DFT results

| Compound | Symmetry | System | Functional | Remark | Specific surface energy [J/m²] |
|---|---|---|---|---|---|
| NiCuBi₂(02-21) surface | P-3m1, no. 164 | spin polarization neglected | r2SCAN | - | 0.71 |
| Ag2MgSnS4 | Pc | (10-1) surface | r2SCAN+rVV10 | - | 0.56 |
| Bi₄Se₃S₃(010) surface | Pmc2₁, no. 26 | - | r2SCAN+D4 | - | 0.44 |
| Ca₈Mg₈(AsO₄)₇(PO₄)F₈(001) surface | C2, no. 5 | - | r2SCAN | may be polar | 1.20 |
| La₄Sb₃(310) surface | I-43d, no. 220 | - | PBEsol | - | 0.93 |
| Y3Ge2 | P4/mbm | (110) surface | r2SCAN | - | 1.32 |
| Mn₂Ti₃O₈(111) surface | C2/m, no. 12 | - | r2SCAN | - | 0.93 |
| Pb4Sn11WTe16 | I4/mmm | (10-1) surface | r2SCAN+rVV10 | - | 0.36 |
| SrIrAl₄Si₂(001) surface | P4/mmm, no. 123 | - | r2SCAN | - | 0.97 |
| Mg₂CdSe₃(010) surface | Cc, no. 9 | - | r2SCAN | - | 0.46 |
| HoNiAl(21-30) surface | P-62m, no. 189 | spin polarization neglected | r2SCAN | - | 1.59 |
| ZnInGeAs₃(100) surface | Cm, no. 8 | - | r2SCAN+rVV10 | - | 0.81 |
| ReAlGe(101) surface | I4mm, no. 107 | - | r2SCAN | may be polar | 2.36 |
| Mg16SeS15 | I-43m | (100) surface | r2SCAN | - | 1.34 |
| HfAl₂Ge(112) surface | I4/mmm, no. 139 | - | r2SCAN | - | 1.09 |
| TaCuAl₂(111) surface | P4/mmm, no. 123 | - | r2SCAN | - | 2.04 |